With r2SCAN meta-GGA, we obtain for Ge diffusing by the vacancy mechanism in hexagonal TiB₂ (P6/mmm) (substitutional on the Ti site, paired with V_Ti) (remark: not checked against measurements; activation energies built on it missed their lab check) a migration barrier within the (001) plane of 4.91 eV, an upper bound on the barrier to 3D long-range migration, Em of 8.53 eV and a peak energy of the highest impurity–vacancy exchange step, measured from the most strongly bound impurity–vacancy pair of 4.91 eV.
Calculations on Ca/GaS monolayer with one upper-face S monovacancy (one Ca atom, no substrate) (at the site where it settles coming from above, 63 atoms per repeat unit of the sheet) with r2SCAN+rVV10 yield a HOMO energy relative to the vacuum level on the atom's side of -4.47 eV and an ε_LUMO relative to E_vac on the atom's side of -3.00 eV.
Calculations on a Zn atom (bonded to 4 O; 3.73 Å from the defect) at an O vacancy (charge 0; the missing O was bonded to 2 In and 1 Ga; nearest metals In at 1.3 Å, In at 1.8 Å, Ga at 2.9 Å, Zn at 3.3 Å and Zn at 3.5 Å) in non-crystalline In–Ga–Zn oxide with [In]:[Ga]:[Zn] = 1:3:2 with LAK on r2SCAN geometries (remark: such values missed their lab check; a learned potential made the glass) yield a ⁶⁷Zn NQCC (C_Q) of 28.7 MHz.
Calculations on gaseous CuCp(C2H4) (name: (cyclopentadienyl)(ethylene)copper) with G0W0@ωB97X-D3(BJ)//ωB97X-D3(BJ) (remark: not checked against measurements) yield a binding energy of occupied level 1, counted from the highest, with levels of like energy grouped of 7.5 eV, a binding energy of occupied level 2, counted from the highest, with levels of like energy grouped of 7.7 eV, a binding energy of occupied level 3, counted from the highest, with levels of like energy grouped of 9.5 eV, a binding energy of occupied level 4, counted from the highest, with levels of like energy grouped of 9.9 eV, a binding energy of occupied level 5, counted from the highest, with levels of like energy grouped of 10.3 eV and a binding energy of occupied level 6, counted from the highest, with levels of like energy grouped of 11.5 eV.
Calculations on the bond-breaking step that turns adsorbed RuO₃ into adsorbed RuO₂ plus oxygen adatom on Al/Ru-terminated RuAl(110) with harmonic transition-state theory on optB88-vdW//rev-vdW-DF2 (remark: the same calculation in rev-vdW-DF2 missed its lab check on barriers; the barrier may be far too high, as the top wasn't joined to the reactant; no saddle, as the path falls straight to the products) yield a log10 kf(200 °C) in s⁻¹ of 8.6, a log10 kf(300 °C) in s⁻¹ of 9.2, a log10 kf(400 °C) in s⁻¹ of 9.7, a log10 of the reverse rate constant in s⁻¹ at 300 °C, per site at unit coverages of 3.7 and a log10 of the reactive sticking coefficient at 300 °C of 0.0.
Calculations on the reaction TaBr5* → TaBr4* + Br* on Si-terminated TaSi2(10-12) precovered with 13.8 H per nm² (1.53 nm² cell) with r2SCAN+rVV10//rev-vdW-DF2 (remark: the same calculation in rev-vdW-DF2 missed its lab check on clean surfaces' barriers; it may split as it lands) yield an intrinsic activation energy of the surface step, from the adsorbed reactant of 0.70 eV.
With harmonic transition-state theory on rev-vdW-DF2, we obtain for the reaction CH3CH2OH* → CH2CH2OH* + H* on Ru(0001) precovered with 2.9 PF3 per nm² (1.02 nm² cell) (remark: this method missed its lab check on clean surfaces' barriers; any barrier to entering the layer is left out) a log10 γ (reaction probability per gas-phase collision with the surface, no blocking by the layer, 300 °C) of -0.6.
With r2SCAN meta-GGA, we obtain for a complex of a Ca dopant on a La site and the H interstitial in rhombohedral LaAlO₃ (R3̄c) (defect charge of 0) (remark: such values missed their lab check) an O 1s EB(defective) − EB(pristine) in the initial-state picture for an atom 2.9 Å from the defect centre of -0.15 eV, an initial-state O 1s core-level binding-energy shift relative to the perfect crystal (single atom 3.0 Å from the defect center, lower value of the 2 inequivalent sites at that distance) of -0.16 eV, an initial-state O 1s core-level binding energy shift relative to the pristine crystal for an atom 3.0 Å from the defect center (higher value of 2 inequivalent site types at that distance) of -0.10 eV, an O 1s EB(defective) − EB(pristine) in the initial-state picture for an atom 3.2 Å from the defect centre of -0.06 eV, an O 1s core-electron binding energy shift ΔCEBE referenced to defect-free bulk (initial-state model, mean of 2 atoms at a distance of 3.5 Å from the defect centre) of -0.04 eV and an O 1s EB(defective) − EB(pristine) in the initial-state picture for an atom 3.7 Å from the defect centre of 0.02 eV.
With PBEsol ΔSCF on r2SCAN+rVV10 geometries, we obtain for a surface In atom (bonded to 3 P, and to O of the adsorbate; 0.2 Å below the adsorbate-free surface's top heavy atom) beside the adsorbed product of the step H2O → OH* + H* (H2O dissociates at a bond to H) on bare (110) face of InP (surface coverage 0.68 nm⁻²) (remark: its lab check passed, but had no case like this; its calibration, in a metal, may not carry over; the product may have lower forms) an EB(In 3d5/2) (adsorbate-free surface E_vac = 0, calibrated to one experimental line) of 448.82 eV.
With ωB97M-V/SMD//B3LYP-D4 with no outer waters, we obtain for the aqueous species Ce(C₃H₆NO₂)(H₂O)₆²⁺ (distorted dodecahedral, doublet, ligand bound by 2 carboxyl O; ligand, in any protonation state: β-alaninate) an orbital energy of the HOMO of -9.082 eV, an energy of the lowest unoccupied molecular orbital (which may be diffuse) of 0.254 eV, a ΔE_solv (continuum model) of -921.6 kJ/mol and a total dipole moment (COM origin) of 16.31 D.
With harmonic transition-state theory on r2SCAN+rVV10//rev-vdW-DF2, we obtain for the dissociation of adsorbed MoI₂ into adsorbed MoI and I on Mo/Si-terminated tetragonal MoSi₂(110) (remark: the same calculation in rev-vdW-DF2 missed its lab check on barriers; the saddle has no imaginary mode on a rigid slab) a log10 kf(200 °C) in s⁻¹ of 2.8, a log10 kf(300 °C) in s⁻¹ of 4.5, a log10 kf(400 °C) in s⁻¹ of 5.7 and a log10 of the reverse rate constant in s⁻¹ at 300 °C, per site at unit coverages of 10.9.
Calculations on the reaction AlH(CH3)2* → AlH(CH3)* + CH3* on Al-terminated γ-TiAl(110) precovered with 10.2 CH3 per nm² (periodic surface cell of 1.37 square nanometres) with harmonic transition-state theory on RPBE//rev-vdW-DF2 (remark: the surface itself rearranges; an adsorbed state may be short-lived; it may split as it lands; the layer has a lower arrangement that the search missed; the layer rearranges into a higher form than its reference, and a lower one may exist; may include a further rebuilding of the surface; may be too fast, as any rise to the separated fragments isn't counted; the reactant is unbound in this method, so this means little) yield a log10 kf(200 °C) in s⁻¹ of -28.5, a log10 kf(300 °C) in s⁻¹ of -21.7 and a log10 kf(400 °C) in s⁻¹ of -16.8.
Calculations on an O atom (neighbours Ga at 1.80 Å (which has 3 O), Zn at 2.06 Å (4 O), Zn at 2.11 Å (4 O), Zn at 2.16 Å (4 O); 2.41 Å from the defect) at an O vacancy (charge +2; the missing O was bonded to 2 Ga and 1 Zn; nearest metals Ga at 1.9 Å, Zn at 2.2 Å, Zn at 3.3 Å, Zn at 3.5 Å and Zn at 3.5 Å) in Ga-Zn-O in the amorphous phase (Ga:Zn at. ratio 1:5) (1 eV broadening applied, energy calibrant: measured ZnO peak) with r2SCAN with half a core hole (remark: such values missed their lab check; a learned potential made the glass; includes a lasting rearrangement of the glass) yield an oxygen K-edge XAS onset (0.25 Mb cross-section threshold) of 531.27 eV, an O K-edge absorption centroid position in the 528–548 eV window of 538.68 eV, a photon energy of the 1st of 5 absorption maxima at the oxygen K edge of 532.9 eV, an O K-edge XAS peak position (peak 2 of 5) of 536.3 eV, an O K-edge absorption peak energy (3rd of 5 peaks) of 538.3 eV and an energy of the 4th of 5 peaks in the oxygen K-edge X-ray absorption spectrum of 540.9 eV.
With HSE06+D3(BJ), we obtain for S on O's site near the interface of amorphous HfO2 on monolayer MoS2 (1.2 Å into the amorphous HfO2 from interface 1, at a site bonded to 3 Hf) (remark: one site in one model; a metastable level; includes a wider rearrangement of the stack; not converged with the cell's size; this method missed its lab check; includes rebonding) an ε_vert(+3 → +2) − E_VBM(monolayer MoS₂) of 1.56 eV, a lattice relaxation energy following the vertical +3 → +2 transition of 1.12 eV and a ΔQ between the relaxed geometries of charge states +3 and +2 of 8.0 amu^½ Å.
Calculations on the reaction Mo(CH2CHCH2)Cp(CO)2* → Mo(cyclo[CCHCHCHCH])(CH2CHCH2)(CO)2* + H* on Mo(321) precovered with 1.8 (Cp) per nm² (periodic surface cell of 1.67 square nanometres) with RPBE//rev-vdW-DF2 yield an apparent activation energy relative to the gas-phase reactant of -0.12 eV.
With PBEsol at r2SCAN's lattice, we obtain for a complex of a B dopant on a Si site and a Si vacancy in zinc-blende SiGe (F4̄3m) (an ordered alloy, charge 0, Cs symmetry, local vibrational mode: the 2nd highest of 3) (remark: the cell may be too small; may depend on the cell's size and k-points) a harmonic frequency ω of 553 cm⁻¹.
Calculations on a complex of a Si dopant on a Zr site and a Si dopant on a Zr site in m-ZrO₂ (charge +1, C1 symmetry, local vibrational mode: the 2nd highest of 3) with r2SCAN meta-GGA (remark: its lab check passed, but had no case like this) yield a harmonic frequency ω of 901 cm⁻¹, a vibrational wavenumber in the harmonic approximation using a cell with 72 sites and a single k point of 900 cm⁻¹ and a mode wavenumber in the harmonic approximation when both Si atoms in the defect are ³⁰Si rather than ²⁸Si of 887 cm⁻¹.
Calculations on the rupture of the Ge–H bond in GeH(GeH₃)₂-H (a cluster representing germanium) on reaction with NH₂O⁻ in aqueous medium (plus 3 explicit H2O, etchant conc. 1 M, proceeding associatively) with B3LYP-D4/C-PCM (remark: this method missed its lab check; ωB97M-V's barriers for Ge and SiGe are far above those from measured etch rates) yield a free-energy increase ΔG at 25 °C between the two states identified by ωB97M-V as setting the barrier of 122.6 kJ/mol.
Calculations on the reaction Rh(CH2CHCHCH2)(Cp)* → Rh(cyclo[CCHCHCHCH])(CH2CHCHCH2)* + H* on Rh(211) with harmonic transition-state theory on rev-vdW-DF2 (remark: this method missed its lab check on barriers; an adsorbate's ring lies on the surface, and has nearly left its metal) yield a log10 of the reverse rate constant in s⁻¹ at 300 °C, per site at unit coverages of 0.0.
Calculations on a vacancy of O next to a vacancy of Zr in HfZrO4 (Pc) (on the O site with 1 Hf + 2 Zr neighbours at a mean 2.11 Å, net spin 1 μB at charge -1 and 0 μB at charge -2) with HSE06 hybrid DFT (remark: one charge is never the lowest (negative U); the host also self-traps holes; such energies were too low in their lab check) yield a vertical transition energy for radiative hole capture, initial charge state -2 of 0.15 eV and a vertical hole photoionization energy of the defect in charge state -1 of 2.94 eV.
Calculations on substoichiometric polar Pca2_1 Hf₀.₅Zr₀.₅O₂ with uncompensated oxygen vacancies occupying 3.12% of the O sublattice (Hf₁₆Zr₁₆O₆₂ SQS (one configuration), (111) film strained biaxially by +2%, collective polarization reversal, anions crossing the cation planes, Pbcm-mediated) with DFT (PBEsol) (remark: the same calculation in r2SCAN+rVV10 missed its lab check; real films switch at far lower fields) yield a forward-switching intrinsic Ec, from the steepest gradient of the energy–polarization path of 15.6 MV/cm and an intrinsic coercive field from the maximum slope of the switching path, backward of 15.9 MV/cm.
With RPBE, we obtain for diffusion of the pair of substitutional P and a vacancy on Ni sites along the coincidence interface of NiAl(110) with Si-terminated 3C-SiC(111) (10:14 lattice match, 10.9° rotation, strains of 1.4% and -0.6% in SiC) (remark: the same calculation in r2SCAN missed its lab check; an idealized interface; a path might leave an antisite behind) an Em along [11̄0] of 2.56 eV, a minimum migration barrier over directions, relative to the bulk value of 0.74 eV and a migration barrier in the easiest direction minus the bulk's, plus the segregation energy of -0.86 eV.
Calculations on Al(CH₃)F₂* → AlF₂* + CH₃* on Pt(111) with non-spin-polarized r2SCAN+rVV10//rev-vdW-DF2 (remark: the same calculation in rev-vdW-DF2 missed its lab check; these minima needn't be the lowest) yield a forward activation energy from the local minimum immediately preceding the transition state of 0.097 eV and a reverse activation barrier from the local minimum immediately after the transition state of 0.454 eV.
With r2SCAN ΔSCF on r2SCAN+rVV10 geometries, we obtain for a surface N atom (bonded to 3 Si; 0.4 Å below the adsorbate-free surface's top heavy atom; N-Si 1.72 to 1.90 Å; one of 2 alike) beside reacted SF6 (split into F2S (on N) and 4 × F (on Si)) on clean (0001) surface of β-Si₃N₄ (surface coverage 0.67 nm⁻²) (remark: its lab check passed, but had no case like this; the surface is metastable, as it has a lower form; other products may be lower) an EB(N 1s) (adsorbate-free surface E_vac = 0, calibrated to one experimental line) of 402.40 eV, a N 1s core-level shift with respect to the substrate line of -0.24 eV, an initial-state contribution to the N 1s core-level shift relative to the substrate peak of -0.14 eV and a relaxation contribution to the N 1s chemical shift with respect to the substrate peak of -0.10 eV.
Calculations on the etch step *Al + *NH + HF(g) + NH3(g) → *Al-F + *NH-H + NH3(g) (HF splitting its H-F bond over Al and NH, with NH3 as the proton's relay) on AlN(101̄0) with each topmost Al capped by one NH₂ and each topmost N by one H (lateral cell size: 0.93 nm²) with RPBE//r2SCAN+rVV10 (remark: not checked against measurements; a barrierless path may exist; a higher saddle may lie on the way; other bonds change too; the saddle covers only a later part of the step; the saddle covers only part of the step) yield a reverse barrier height (from an intermediate state) of 0.72 eV.
Calculations on Te dopant on the As sublattice at the Ga-core Lomer dislocation (pure edge) in cubic GaAs (F4̄3m) (Burgers vector 1/2⟨110⟩, line along ⟨110⟩, glide plane (001), core structure: 5/7 ring, one defect per 16.0 Å of line) with r2SCAN meta-GGA (remark: the crystal between the cell's cores is strongly sheared) yield a nearest-neighbor distance of Te in bulk, q = +1 of 2.68 Å and a q_Löwdin(Te), bulk, defect charge +1 of 0.30 e.
Calculations on an O atom (bonded to 2 In, 1 Ga and 1 Zn; to 1 In, 1 Ga and 1 Zn without the defect; 3.46 Å from the defect) at an O vacancy holding one H (charge +1; as H on metal; the missing O was bonded to 1 In and 2 Ga; nearest metals Ga at 1.7 Å, Ga at 2.1 Å, In at 2.5 Å, Ga at 3.0 Å and Zn at 3.6 Å) in non-crystalline In–Ga–Zn oxide with [In]:[Ga]:[Zn] = 3:2:1 with r2SCAN meta-GGA (remark: such values missed their lab check; a learned potential made the glass) yield a C_Q(¹⁷O) of 2.29 MHz and a ηQ of 0.82.
Calculations on an added Ga atom in a-ZrO₂ (in charge state +3, mean value across supercells) with r2SCAN meta-GGA (remark: a learned potential made the glass) yield a q_Bader(Ga) at the migration saddle of 1.90 e, a net spin moment at the migration saddle point of 0.0 μ_B, a distance between Ga and the closest neighboring atom in the activated state of migration of 1.81 Å and a transition-state strain energy of the glass matrix for migration of 6.30 eV.
With DFT (PBEsol), we obtain for the open [11̄00] step on the (0001) surface of hexagonal Co (P6₃/mmc) (no reconstruction, monolayer-high) (remark: not checked against measurements; fitted to a few narrow terraces) a step interaction parameter A (E_int/L = A/w² for step length L and terrace width w) of 55 meV Å.
With r2SCAN on HSE06 geometries, we obtain for a Hg dopant on a Ga site in beta-Ga₂O₃ (C2/m) (charge +1, spin 1, on the Ga site with 6 O at a mean 2.00 Å, about Cs symmetry, nucleus: Ga with 6 O at 1.91 to 2.13 Å, 3.19 Å from the atom with the most spin, mean of 2 alike) a ⁶⁹Ga nuclear quadrupole coupling eQV_zz/h of 13.1 MHz and a Voronoi spin population of the atom of -0.004 electrons.
With r2SCAN meta-GGA, we obtain for Al on Zn's site next to Li on Zn's site in zinc-blende ZnSe (F-43m) (charge 0, Cs symmetry, atom: the defect's Li, with 4 Se as neighbours) a highest local vibrational mode (LVM) frequency with only this atom allowed to move of 383 cm⁻¹, a single-atom vibrational frequency along the axis of intermediate stiffness with all other atoms frozen of 380 cm⁻¹ and an Einstein wavenumber along the softest principal axis (all other atoms fixed) of 351 cm⁻¹.
Calculations on the etch reaction HfF4(s) + 4 iPrOH(g) → Hf(OiPr)4(g) + 4 HF(g) of HfF₄(s) (C2/c) with RPBE//r2SCAN+rVV10 (remark: only r2SCAN+rVV10 has a lab check's verdict) yield a total reaction energy per atom removed of 2.70 eV.